{"formula": "CoCl2", "case": "freestanding sheet", "xc": "PBEsol", "electron work function [eV]": 5.87}
{"formula": "TaSe2", "case": "freestanding sheet", "xc": "r2SCAN", "electron work function [eV]": 5.53}
{"formula": "HfNbSe4", "case": "freestanding sheet", "xc": "PBEsol+SOC", "electron work function [eV]": 5.03}
{"formula": "ZrTiBi2Br2", "case": "freestanding sheet", "xc": "PBE", "electron work function [eV]": 4.39}
{"formula": "WVSe4", "case": "freestanding sheet, lattice parameters set to WMoSe4 values", "xc": "PBE", "electron work function [eV]": 5.33}
{"formula": "Zr2SSe2Te", "case": "freestanding sheet, biaxial in-plane strain ε = +2%", "xc": "WC", "electron work function [eV]": 5.08}
{"formula": "MnGa2S4", "case": "freestanding sheet", "xc": "PBE+rVV10L", "remark": "doubtful", "electron work function [eV]": 5.71}
{"formula": "VBr3", "case": "freestanding sheet, biaxial in-plane strain ε = +1%", "xc": "PBEsol", "electron work function [eV]": 5.50}
{"formula": "FeSe", "case": "freestanding sheet", "xc": "PBEsol", "remark": "doubtful", "electron work function [eV]": 4.33}
{"formula": "BiGaSe2Te", "case": "freestanding sheet, lattice parameters set to BiSbSe2Te values", "xc": "PBEsol", "electron work function [eV]": 5.77}
{"formula": "ReSeTe", "case": "sheet", "xc": "PBEsol", "electron work function [eV]": 4.10}
{"formula": "GeSc2Se2Te2", "case": "freestanding sheet, biaxial in-plane strain ε = +0.5%", "xc": "PBEsol", "remark": "doubtful", "electron work function [eV]": 5.15}